{"formula": "a (100) superlattice of rutile TiO2 and GeO2", "case": "2 and 2 cation planes in turn, stress-free", "xc": "r2SCAN+rVV10", "remark": "not checked against measurements", "energy relative to 0.5 rutile TiO2 + 0.5 rutile GeO2 [meV per formula unit]": 10.0}
{"formula": "ionizing electron collision that splits a free LaS molecule to give S + La⁺ + 2e", "xc": "PBE0-D3(BJ)//ωB97X-D3(BJ)", "remark": "not checked against measurements; an atom's spin-orbit lowering may be too small", "thermochemical threshold energy at 0 K [eV]": 11.27}
{"formula": "attack by HF(aq) on the SiON model cluster Si(NH2)(OH)2-OSiH3 with rupture of the Si–O bond", "case": "1 M etchant, 3 more waters treated explicitly, associative channel", "xc": "ωB97M-V/C-PCM//B3LYP-D4", "remark": "this method missed its lab check", "Gibbs energy of the reactant complex relative to the separated reactants (25 °C) [kJ/mol]": 6.7, "Gibbs energy of the first transition state relative to the separated reactants (Si-F forms, 25 °C) [kJ/mol]": 17.3, "Gibbs energy of the first intermediate relative to the separated reactants (adduct, 25 °C) [kJ/mol]": -40.8, "Gibbs energy of the second transition state relative to the separated reactants (Si-O forms, 25 °C) [kJ/mol]": 3.2, "Gibbs energy of the second intermediate relative to the separated reactants (adduct, 25 °C) [kJ/mol]": -1.9, "Gibbs energy of the third transition state relative to the separated reactants (3 H transfers, 25 °C) [kJ/mol]": 38.8}
{"formula": "Ru9Zn7Sb8", "sg": "Fm-3m, no. 225", "case": "structure optimized with r2SCAN", "xc": "HSE06 + Boltzmann transport with a constant mean free path", "remark": "the same calculation in r2SCAN missed its lab check; the mean Hall coefficient's sign depends on the scattering that is assumed", "ordinary weak-field Hall coefficient at 295 K (negative if electron-like) [×10⁻¹⁰ m³/C]": -2.80}
{"formula": "amorphous InGaZnO4", "case": "O atom (bonded to 1 In, 1 Ga and 1 Zn; 3.74 Å from the defect) at an O vacancy holding one H (charge -1; as H on metal; the missing O was bonded to 2 In and 1 Ga; nearest metals Ga at 2.1 Å, Ga at 2.3 Å, In at 2.6 Å, In at 2.8 Å and In at 3.5 Å)", "xc": "HSE06 on r2SCAN geometries", "remark": "such values missed their lab check; a learned potential made the glass; it may ionize in a larger cell; metals trap two of the electrons, and in HSE06 such forms are almost never as stable as charge +1", "quadrupole coupling C_Q of ¹⁷O [MHz]": 4.80}
{"formula": "perovskite modification of SrGeO3", "case": "stress-free, space group Pm-3m, pseudocubic axes a ≤ b ≤ c, single domain at 0 K and fixed strain", "xc": "r2SCAN+rVV10 with its own Born charges and ε∞", "remark": "its symmetry isn't settled; the gap is narrow, which makes responses unsure", "static permittivity along a": 19.5, "static permittivity along b": 19.5, "static permittivity along c": 19.3}
{"formula": "GaN", "sg": "P63mc", "case": "Mg on Ga's site at the I2 stacking fault on (0001), charge -1", "xc": "PBEsol on r2SCAN geometries", "remark": "not checked against measurements", "segregation energy (on the site nearest the fault plane, negative if bound, from the side of the polar fault on which the guest's energy is lower) [eV]": 0.140, "segregation energy (on the lowest site near the fault, negative if bound, from the side of the polar fault on which the guest's energy is lower) [eV]": 0.059}
{"formula": "reaction Ru(acac)2(CO)2(g) + 3 HCHO(g) → Ru(s) + 3 C2H2(g) + 9 CO(g) + 7 H2(g)", "case": "acac: acetylacetonate", "xc": "rev-vdW-DF2", "remark": "this method missed its lab check, putting depositions too far uphill", "electronic reaction energy [eV]": 16.85, "reaction free energy with each gas at 1 bar (200 °C) [eV]": 4.54, "reaction free energy with each gas at 1 bar (300 °C) [eV]": 2.40, "reaction free energy with each gas at 1 bar (400 °C) [eV]": 0.26}
{"formula": "bare TiN(100) versus amorphous SiO2 with 4.1 OH per nm²", "case": "initial uptake of HfCl4 after the inhibitor acetylacetone (enol) (100 Pa; a full layer wherever it stays), precursor at 10 Pa", "xc": "transition-state theory on rev-vdW-DF2//r2SCAN+rVV10 (no better than guessing on published processes)", "remark": "this method missed its lab check on sticking probabilities; first steps on ideal surfaces, not a film's selectivity; one patch of a glass that a learned potential made; the limits are for a further step that takes 1 s or no time; the slab has a lower form; this approach missed its lab check on selectivity; uptake on TiN(100) is rough", "lower limit of log10 of the uptake rate on TiN(100) over that on SiO2 (150 °C)": -20.6, "lower limit of log10 of the uptake rate on TiN(100) over that on SiO2 (250 °C)": -19.5, "lower limit of log10 of the uptake rate on TiN(100) over that on SiO2 (350 °C)": -18.5, "upper limit of log10 of the uptake rate on TiN(100) over that on SiO2 (150 °C)": -13.8, "upper limit of log10 of the uptake rate on TiN(100) over that on SiO2 (250 °C)": -11.7, "upper limit of log10 of the uptake rate on TiN(100) over that on SiO2 (350 °C)": -10.0}
{"formula": "dissociative electron ionisation of an isolated GaFBr molecule giving neutral GaBr, F⁺ and 2 outgoing electrons", "xc": "PBE0-D3(BJ)//ωB97X-D3(BJ)", "remark": "not checked against measurements", "thermochemical threshold energy at 0 K [eV]": 20.54}
{"formula": "C2H6(ads) → C2H5(ads) + H(ads) on TiSi(210) (Si termination, b < c < a setting)", "xc": "rev-vdW-DF2", "remark": "not checked against measurements", "reaction energy (each species adsorbed separately) [eV]": 0.46}
{"formula": "gas-phase reaction GeMe3 → GeMe2 + Me", "xc": "a collision-limit estimate on r2SCAN-D4//PBE0-D3(BJ)", "remark": "not checked against measurements; a structure keeps a stray imaginary mode", "log10 of an upper bound on the high-pressure rate constant in s⁻¹ (200 °C)": -4.7, "log10 of an upper bound on the high-pressure rate constant in s⁻¹ (300 °C)": -0.8, "log10 of an upper bound on the high-pressure rate constant in s⁻¹ (400 °C)": 1.9}